Simulation summary

[r²SCAN+rVV10] one Br atom on free-standing graphene with a four-atom hole (one C and its three neighbours), at the transition state for passing through (remark: bonds of the sheet break open): harmonic wavenumber of the guest with the sheet held still (highest mode) = 347 cm-1, harmonic wavenumber of the guest with the sheet held still (2nd highest mode) = 283 cm-1
[HSE06 ΔSCF on r²SCAN geometries] rutile TiO2 (space group P42/mnm), Pd on Ti's site, charge 0, atom: O with 2 Ti at 1.94 to 1.97 Å and 1 Pd at 1.99 Å, 2.0 Å from the defect (remark: such values missed their lab check): core-level O 1s binding-energy shift (relative to the perfect crystal) = 0.14 eV
[HSE] m-O2Zr, Ga substituting for Zr next to Al substituting for Zr, charge -1, spin 1/2, about C1 symmetry, nucleus: Zr with 7 O at 2.05 to 2.28 Å, 3.44 Å from the atom with the most spin (remark: this charge is never the stable one): quadrupole coupling eQVzz/h of ⁹¹Zr = -26.0 MHz, field-gradient asymmetry η = 0.46, net spin on the atom (in its Voronoi cell) = -0.001 electrons, net d spin on the atom (in its PAW sphere) = -0.001 electrons
[r²SCAN+rVV10//rev-vdW-DF2] Ru/Si-terminated CsCl-type RuSi(110) precovered with 12.3 O per nm², with SiH2I adsorbed, 0.97 nm² cell (remark: the same calculation in rev-vdW-DF2 missed its lab check on clean surfaces; the surface itself rearranges; the layer rearranges into a lower form than its reference; an adsorbed state may be short-lived; the layer has a lower arrangement that the search missed; the search may have missed a lower arrangement of the layer; may include a further rebuilding of the surface): formation energy (against SiH4(g), HI(g) and H2(g)) = -1.38 eV, change in adsorption energy from the clean surface (positive if weaker) = 1.04 eV
[r²SCAN+rVV10] metal–ferroelectric–metal stack (P4mm PbTiO3 (001) film, IrO2 (110) electrodes with O termination, short-circuited), 11 cation planes thick, ending in PbO, rutile IrO2 strained to fit the film, single domain, planes counted from the interface that the polarization points away from (remark: not checked against measurements; an electrode reconstructed; an interface reacted): out-of-plane polar cation-anion offset in cation plane 7 = 0.43 Å, out-of-plane polar cation-anion offset in cation plane 8 = 0.32 Å, out-of-plane polar cation-anion offset in cation plane 9 = 0.43 Å, out-of-plane polar cation-anion offset in cation plane 10 = 0.31 Å, out-of-plane polar cation-anion offset in cation plane 11 = 0.62 Å
[HSE] Cu2O (space group Pn-3m), Cl on O's site next to a vacancy of O, in its lowest form at each charge (remark: one charge is only metastable; not checked against measurements): transition level above valence band (0/-1) = 1.43 eV, pressure coefficient of the transition level's height above the valence band (0/-1) = -16 meV/GPa, pressure coefficient of the transition level's depth below the conduction band (0/-1) = 40 meV/GPa
[r²SCAN] amorphous GaZnO_x (Ga/Zn = 5/1), Ga atom (neighbours O at 1.81, 1.85 and 1.85 Å; H at 1.62 Å; nearest metal Ga at 3.09 Å; 1.62 Å from the defect) at an O vacancy holding two H (charge 0; as two H on metals; the missing O was bonded to 3 Ga; nearest metals Ga at 1.8 Å, Ga at 2.1 Å, Ga at 2.2 Å, Ga at 3.1 Å and Zn at 3.4 Å) (remark: not checked against measurements; a learned potential made the glass; with the core hole its sign may differ): initial-state Ga 1s binding-energy shift (relative to its element's mean in the defect-free film) = -0.07 eV, initial-state Ga 1s binding-energy shift (relative to the same atom without the defect) = 0.37 eV
[HISS] interstitial H near the Ge(001)/HfO2 interface, 3.8 Å into the amorphous HfO2 from interface 1, the upper (001) face of Ge against HfO2, bonded to 1 O at charge +1, bonded to 3 Hf at charge -1 (remark: one site in one model; shallow levels aren't counted; includes a wider rearrangement of the stack; its depth differs with its charge): stable charge across the gap of Ge = 1 e